First-principles data

| Compound | Case | Method | Remark | Shortest edge of the pseudocubic cell [Å] | Middle edge of the pseudocubic cell [Å] | Longest edge of the pseudocubic cell [Å] |
|---|---|---|---|---|---|---|
| polar orthorhombic (Pca21) ZrO2 with N on 3.12% of the anion sites and compensating vacancies on 1.56% of the O sites | clamped to the polar phase's (111) plane at 0% biaxial strain, in its own lowest orientation, Zr32O61N2 cell | r2SCAN | not checked against measurements | 5.083 | 5.111 | 5.281 |